According to PBEsol, antipolar orthorhombic (Pbca) ZrO2 with La on 12.5% of the cation sites and F on 6.25% of the anion sites (stress-free, one quasi-random Zr28La4O60F4 cell) (remark: not checked against measurements) has a total energy relative to the ferroelectric orthorhombic phase (Pca21) of -2.0 meV per formula unit.
At the rev-vdW-DF2//r2SCAN+rVV10 level, the reaction O-H* + RuO4 → O-RuO3(OH)* at a full inhibitor layer of CF3COOH (bound by CF3COOH + OH* → C2O2F3* + H2O; 3.4 per nm²) on amorphous SiO2 with 4.1 OH per nm² (1.45 nm² cell) (remark: not checked against measurements; one patch of a glass that a learned potential made; the slab has a lower form) shows an energy of the transition state with respect to the separated reactants of 1.57 eV, an ETS − EIS, with the adsorbed state as initial state (IS) of 1.89 eV, a shift of the transition-state energy by the inhibitor, inhibited less uninhibited surface, each at its best site of 0.86 eV and a reaction energy with the products still adsorbed, referenced to the separated reactants of 1.52 eV.
At the r2SCAN level, Y–Ce co-doped polar o-phase HfO2 (Pca2_1) with Y on 6.25% and Ce on 3.12% of cation sites, compensated by vacancies on 1.56% of O sites (fully relaxed at zero stress, one Hf29Y2CeO63 special quasirandom structure, uniform switching path that exchanges the polar and spacer layers) (remark: not checked against measurements; another path to the same state is lower) shows a polarisation switching barrier of 66.4 meV per formula unit.
At the HSE06 on r2SCAN geometries level, a Ga atom (bonded to 4 O; 3.65 Å from the defect) at an O vacancy (charge +2; the missing O was bonded to 1 In, 1 Ga and 2 Zn; nearest metals Ga at 1.9 Å, In at 2.4 Å, Zn at 2.4 Å, Zn at 2.9 Å and Zn at 3.0 Å) in amorphous 3:1:2 indium-gallium-zinc oxide (remark: such values missed their lab check; a learned potential made the glass; includes a lasting rearrangement of the glass; the sign means little, as η is near 1) shows a C_Q (e²qQ/h) of ⁷¹Ga of 30.5 MHz.